SnCdO₂ (space group P4mm), pressure: 1.5 GPa; DFT-LDA; volume: 15.4 Å³/atom